NaAuPb (Fmmm) was studied in GGA-PBE, where its calculated E_gap equals 0.00 eV.

orthorhombic InAlBi2(010) surface (Amm2, orthorhombic) (6.0 Å thick) was studied in PBE+D3(BJ) (remark: doubtful), where its density of states within about 0.2 eV of the Fermi energy equals 0.451 states/eV per atom.

hexagonal BaSr2Cl6 (P-6, hexagonal) was studied in GGA-PBEsol, where its m_e* equals 0.57 m0.

Within r²SCAN+D3(BJ)-ATM, vacancy-ordered double perovskite rubidium hexachlorostannate is found to have an average high-frequency dielectric constant of 2.802, a static refractive index n(0) averaged over directions of 1.674 and an extraordinary minus ordinary refractive index of 0.000. In the lab, it shows a refractive index of 1.658 (at 589 nm).

Within PET-OMat-S+D3(BJ) (machine-learned potential), a neutral S-site vacancy in triclinic W2SSe3 (P-1, triclinic) (vs. pure elements, 24 atoms/cell) is found to have a ΔE_f of 3.87 eV.

A neutral Ge vacancy (site 2 of 3) in Ge7Si (R3) (32-atom cell) was studied in r2SCAN meta-GGA, where its density of states within about 0.4 eV of the Fermi energy equals 0.186 states/eV per atom.

B replacing N (next to 4 Nb and 2 Ti) in tetragonal TiNbCN (I-4m2, tetragonal) (with 25% boron) was studied in RPBE, where its density of states within about 0.4 eV of the Fermi energy equals 0.329 states/eV per atom.

Ta replacing vanadium in rhombohedral VCoNiSi3 (R3m, rhombohedral) (on 1 of 4 sublattice sites) was studied in GGA-PBEsol, where its unit cell dimension a equals 3.800 Å, its cell length c equals 18.89 Å, its average nearest-neighbor distance at the 4-coordinate dopant site equals 2.376 Å and its change in cell volume per atom equals 1.796 %.